Crystal  System  Theory  Remark  Result
pristine Mo(110)  full inhibitor layer of benzotriazole (bound by benzotriazole → C6H5N3*), in-plane cell area 1.54 nm², areal density of 2.0 molecules/nm²  r²SCAN+rVV10  this method missed its lab check on layers' densities and losses; sensitive to the site  mean energy of reaction per molecule -6.03 eV; reaction energy of re-inserting the least stable molecule into the layer -5.88 eV
fluorinated monoclinic HfO2(-111), with 18.3 F per nm²  ligand transfer F* + Si(CH3)4 → CH3* + SiF(CH3)3, which hands CH3 to a top Hf atom (originally bonded to 5 F and 3 O), 1.31 nm² cell  ωB97M-V//r²SCAN+rVV10  r2SCAN+rVV10 missed its lab check on barriers; a higher saddle may lie on the way; other bonds change too; the starting site has a lower form; the surface is metastable, as it has a lower form  activation energy from the adsorbed state 1.47 eV; energy of the transition state relative to the isolated reactants 1.03 eV; reverse reaction barrier with the products still adsorbed 0.91 eV